{"formula": "tetragonal HfZrTi6Mn4", "sg": "I4/mmm", "xc": "r²SCAN", "DOS within ~0.4 eV of EF [states/eV per atom]": 1.108, "Hill shear modulus [GPa]": 51.01, "Young's modulus (Voigt–Reuss–Hill average) [GPa]": 136.8, "enthalpy of mixing ΔH_mix from the P4/mmm end members ZrTi3Mn2 and HfTi3Mn2 [meV per atom]": 0.004, "ν (Hill average)": 0.341, "polycrystalline longitudinal sound velocity [km s⁻¹]": 5.490}